First-principles data

K9Te3HF2 (P-3m1) was studied in DFT (PBEsol), where its E_f equals -1.38 eV atom⁻¹.
LiPd (P-6m2) was studied in r2SCAN meta-GGA (remark: doubtful: it includes the strain energy of another functional's geometry), where its E_f equals -0.42 eV atom⁻¹.